When LiMgRhO4 (Imma, #74) is calculated with r2SCAN, the first-neighbor distance r(Rh–O) is 1.89 angstrom, the first-neighbor distance r(Li–O) is 1.98 angstrom and the first-neighbor distance r(Mg–O) is 2.06 angstrom.

When Au8In2Bi (P-1) is calculated with r2SCAN, the Vzz(In) is 8.94 ×10²¹ V/m², the asymmetry parameter η of the In EFG tensor is 0.27, the unsigned quadrupole coupling constant (QCC) of In is 167 MHz, the highest ν_NQR(In) is 27.6 MHz, the Vzz(Bi) is -23.3 ×10²¹ V/m² and the asymmetry parameter η of the Bi EFG tensor is 0.98.

When SrMgInGe2 (I-4m2, #119) is calculated with r2SCAN, the unscreened free-carrier plasma energy ħω_p is 4.53 eV, the lowest bare plasma energy over all polarisations is 3.03 eV, the lowest-energy plasmon is 12.74 eV, the solar absorptance at zero transmittance is 48 %, the VLT (10 nm film) is 24 % and the width of the photon-energy range with hyperbolic dispersion is 0.00 eV.

When Er3AmS6 (P21/m, #11) is calculated with r2SCAN, the valence band edge splitting ΔEv between spin channels is 0.17 eV and the width of the fully spin-polarized energy window above the CBM is 1.48 eV.

We ran r2SCAN on Y4Ga12Al (Im-3m, #229) and found that its first-neighbor distance r(Ga–Al) is 2.68 angstrom, its NN Ga–Ga separation is 2.72 angstrom and its first-neighbor distance r(Y–Ga) is 3.06 angstrom.

When ZnF3 (Pm-3m, #221) is calculated with r2SCAN, the formation energy is -1.84 eV/atom.

When Y4Pd12P (Im-3m) is calculated with r2SCAN, the formation energy is -0.93 eV/atom.

When RbVBr3 (P63cm, #185) is calculated with r2SCAN+U+rVV10, the Rb 4p orbital occupancy per atom is 6.0, the VBM-referenced center of mass of the occupied Rb 4p partial DOS is -10.80 eV, the V 3d orbital occupancy per atom is 3.7, the VBM-referenced center of mass of the occupied V 3d partial DOS is -0.91 eV, the Br 4p orbital occupancy per atom is 5.6 and the VBM-referenced center of mass of the occupied Br 4p partial DOS is -2.96 eV.

We ran r2SCAN+U on MgCo2(PO4)2 (C2/c, #15) and found that its calculated energy gap is 2.84 eV.

We ran r2SCAN+rVV10 on Cs2PbTeSe (P21/m, #11) and found that its hole mass along the b-axis is 0.46 m_0, its valence-band hole effective mass at an angle of 14° to a is 3.3 m_0 and its m* of holes at 14° from the normal to (001) is 5.2 m_0.

When Sr3CoRuO6 (C2/c, #15) is calculated with r2SCAN+U, the electron effective mass m* is 6.50 m_0.

When LaAlSi2 (P-3m1, #164) is calculated with r2SCAN, the maximum ρλ over the transport axes is 138 ×10⁻¹⁶ Ω m².